Computed values

According to PBEsol+DMFT, NbZr2Zn3 [P4/mmm] has a largest lasting moment of a d shell in the paramagnet of 0.223 μB, a largest instantaneous moment of a d shell of 1.785 μB and a mass enhancement of the quasiparticles of 1.076.

At the HSE06 level, indium gallium aluminum arsenide (InGa2AlAs4) [Pmm2, orthorhombic] (biaxially strained by -1.6% in the (001) plane) (remark: without LO-TO splitting) shows a top optical phonon of 385 cm⁻¹.